Calculated properties

We ran G0W0@ωB97X-D3(BJ)//ωB97X-D3(BJ) on gaseous MoCl3(OEt) (name: trichloro(ethoxo)molybdenum) (remark: not checked against measurements) and found that its ionization energy of occupied level 19, counted from the highest, degenerate levels grouped is 21.4 eV, its ionization energy of occupied level 20, counted from the highest, degenerate levels grouped is 24.6 eV, its ionization energy of occupied level 21, counted from the highest, degenerate levels grouped is 25.0 eV and its ionization energy of occupied level 22, counted from the highest, degenerate levels grouped is 31.3 eV.

When SiH3NMe2 on the bare RuO2(110) surface (molecular adsorbate, areal density 0.85 nm⁻²) is calculated with r2SCAN+rVV10 (remark: the slab's magnetism is unchecked; the slab's magnetism is probably much exaggerated; at best metastable, as a reacted form is lower in r2SCAN+rVV10), the shortest bond from adsorbate N to surface Ru is 2.30 Å, the shortest bond from adsorbate H to surface Ru is 1.95 Å, the largest change in d(Si–N) from the free to the adsorbed molecule is 0.077 Å, the largest change in d(Si–H) from the free to the adsorbed molecule is 0.047 Å and the largest change in d(C–N) from the free to the adsorbed molecule is 0.042 Å.

When a gain peak (mostly the N-H stretch of weakly hydrogen-bonded NH bonded to three Al; the higher in wavenumber of 2 such) in the infrared difference spectrum (after less before, reacting groups only, field normal to the surface, 20 cm-1 line width) of the step O-H* + MoO2Cl2 → O-MoO2Cl* + HCl on AlN(10-10) fully covered with Al–OH and N–H groups (one adsorbate per top-layer Al or N) (cell covering 0.9 square nanometres) is calculated with r2SCAN+rVV10 (remark: the product may have lower forms), the harmonic frequency is 3384 1/cm.

We ran transition-state theory on r2SCAN+rVV10 on the reaction NH3 → NH2* + H* (dissociative adsorption) on bare Ti(0001) (1.19 nm² cell) (remark: this method missed its lab check on barriers; r2SCAN+rVV10's magnetism here may be an artefact) and found that its common logarithm of the rate constant in s⁻¹ for the adsorbed reactant to cross the barrier at 100 °C is 8.0, its common logarithm of the rate constant in s⁻¹ for the adsorbed reactant to cross the barrier at 200 °C is 8.8, its common logarithm of the rate constant in s⁻¹ for the adsorbed reactant to cross the barrier at 300 °C is 9.4 and its common logarithm of the rate constant in s⁻¹ for the adsorbed reactant to cross the barrier at 400 °C is 9.8.